Computed values

Si at the Rh/TiN coincidence phase boundary with (111) planes facing each other and N-terminated TiN, one solute atom per 1.00 nm², with TiN strained -0.4% and -0.4% to fit a 16:13 surface-cell match at 13.9° rotation | PBEsol (remark: the same calculation in r2SCAN missed its lab check; an idealized interface, with no sites tried inside the TiN) | Rice-Wang change in the work of separation per solute atom (negative if embrittling) (solute on the TiN fracture surface): -0.56 eV
Sc on an Al site at the Σ3 (112)[11̄0] symmetric tilt grain boundary of L1_2-ordered Al₃Sc, Γ = 1/1.64 nm⁻² (antisite atoms) | r2SCAN (remark: not checked against measurements) | segregation energy from a substitutional site in bulk Al3Sc (negative if bound) (most stable site): -1.89 eV
4H-SiC, V_C–Hᵢ complex, 4H structure, charge state +3, at the carbon site coordinated by 4 silicon atoms at 1.89 Å | r2SCAN (remark: the vacancy's electrons may be shared out unevenly) | Bader charge of Si (one atom 1.9 Å from the defect's centre): 2.60 e | Bader charge of Si (mean over 2 atoms 2.2 Å from the defect's centre): 2.53 e | Bader charge of Si (one atom 2.4 Å from the defect's centre): 2.61 e | Bader charge of C (one atom 2.9 Å from the defect's centre): -2.70 e | Bader charge of C (mean over 3 atoms 3.0 Å from the defect's centre): -2.70 e | Bader charge of C (mean over 3 atoms 3.1 Å from the defect's centre): -2.70 e
ion-pair production in the gas phase (e + WCl(OH) → WCl⁺ + OH⁻ + e) | ωB97M-V//ωB97X-D3(BJ) (remark: not checked against measurements; a ground state's spin is unsure) | thermochemical threshold energy at 0 K: 11.49 eV
single-layer WSe₂ capped with one MoSSe layer (Se-Mo-S, S outermost) in AbA-CbC stacking order, stacking sequence read from the bottom up, capital letters denote anions, lattice-matched by strain | optB86b-vdW (remark: not checked against measurements) | valence band maximum relative to the vacuum above: -5.996 eV | conduction band minimum relative to the vacuum above: -4.704 eV
cyclo[C(C(C)(CH₃))CHCHC(CH₂)CHCH](ads) → cyclo[C(C(C)(CH₃))CHCHC(CH)CHCH](ads) + H(ads) on Ru(101̄1) | rev-vdW-DF2 | C-H distance in the transition state (breaking bond): 1.66 Å | magnitude of the transition state's imaginary frequency (rigid slab): 881 cm-1 | net Bader charge on the adsorbate in the transition state: -1.17 e | zero-point correction to the forward barrier: -0.14 eV
amorphous Ta2O5 with 4.7 OH per nm², bis(ethylcyclopentadienyl)ruthenium adsorbed on a full inhibitor layer of acetylacetone (enol) (bound by Hacac + OH* → C5H7O2* + H2O; 3.1 per nm²), 1.27 nm² cell, gas at 10 Pa | transition-state theory on rev-vdW-DF2//r²SCAN+rVV10 (remark: not checked against measurements; crowded by its periodic images; one patch of a glass that a learned potential made; the slab has a lower form; with estimated vibrations) | log10 of the equilibrium fractional coverage by the intact molecule, ignoring reactions (250 °C): -7.5
gas-phase dissociative electron attachment e⁻ + CoMe(CO)4 → Co(CO)4⁻ + CH3 | PBE0-D3(BJ)//ωB97X-D3(BJ) (remark: not checked against measurements; the double hybrid and the other functionals disagree) | thermochemical threshold energy at 0 K: -0.98 eV